formula & symmetry & system & functional & remark & result & observed \\
\hline
ordered Ta$_{0.5}$Nb$_{0.5}$P & #44 & - & GGA-PBE & without LO-TO splitting & ω$_{max}$(Γ) 391 cm-1 & - \\
CoPtB & Fmmm & - & GGA-PBEsol & - & a-axis length 4.667 Å; b 7.443 Å; c-axis lattice parameter 7.230 Å; volumetric mass density 14.01 g/cm³; ⟨d$_{NN}$⟩ 2.240 Å; average distance d$_{avg}$ from Pt to the 15 nearest atoms 2.621 Å & - \\
AgReO4 & I41/a & - & SCAN & doubtful: it includes the strain energy of another functional's geometry & formation energy -1.34 eV/atom & formation enthalpy = -176 kcal/mol (298 K) \\
ordered Zr$_{0.5}$Ti$_{0.5}$O$_{2}$ & - & film, in (100) orientation,, thickness ≈ 8 Å, Se substituted for the outermost O & GGA-PBE & - & ⟨d$_{NN}$⟩ 1.970 Å; thickness between the outermost atoms 9.199 Å; first-neighbor distance from a substitutional site to the film's host atoms 2.587 Å & - \\
ordered AgGaSe$_{1.5}$S$_{0.5}$ & #5 & - & GGA-PBEsol & - & average distance d$_{avg}$ from S to the 4 nearest atoms 2.397 Å; average distance d$_{avg}$ from Se to the 4 nearest atoms 2.527 Å & - \\
Fe & - & (111) film, about 7 Å thick, with Ni for the outermost Fe & GGA-PBEsol & - & magnetic moment 2.16 Bohr magnetons per atom & - \\
α-SnO & - & 2D form, 4 monolayers & GGA-PBEsol & - & E$_{vac}$ − E$_{CBM}$ 4.05 eV & SnO (P4/nmm): electron affinity = 3.8 eV (printed film about 4 nm thick, UPS) \\
cubic diamond (C) & - & (111) face, d$_{slab}$ = 16.5 Å, hydrogen termination & r2SCAN+rVV10 & doubtful: it includes the strain energy of another functional's geometry & γ (relative to bulk and molecular H$_{2}$) -0.696 J/m2 & - \\
WHf$_{3}$Se$_{8}$ & #25 & $\mathrm{P_{Se}}$ defect (site 2 of 4), 1/16 substitution & PET-MAD-S 1.6 (machine-learned potential) & doubtful: it includes the strain energy of another functional's geometry & substitution energy E$_{sub}$ 1.95 eV & - \\
In$_{2}$Al$_{2}$N$_{3}$P & #25 & - & r²SCAN & - & electronic density of states near the Fermi level (within about 0.4 eV) 0.058 states/eV per atom & - \\
Si$_{2}$CGe & #156 & $\mathrm{Sb_{Si}}$ defect (3-fold site), 1/18 substitution & PET-OMat-S (machine-learned potential) & - & substitution energy E$_{sub}$ 1.21 eV & - \\
ordered Zn$_{0.25}$Cd$_{0.75}$S$_{0.75}$Se$_{0.25}$ & #38 & - & MACE-MPA-0 (machine-learned potential) & - & polycrystalline shear wave velocity 1.891 km/s; Debye temperature from elastic constants 214.9 K & - \\